Within r2SCAN+rVV10, a C atom (in a molecule with no bond to the surface; bonded to 2 H, C and S) of intact adsorbed EtSH on amorphous SiO2 with 4.1 OH per nm² (coverage 0.69 per nm²) (remark: one small patch, and a learned potential made the glass; the surface is metastable, as it has a lower form) is found to have an internuclear distance of the carbon-hydrogen bond of 1.09 angstrom, a C-C bond distance of 1.51 angstrom, an internuclear distance of the carbon-sulfur bond of 1.83 angstrom and a vertical distance above the highest heavy atom of the adsorbate-free surface of -0.6 angstrom.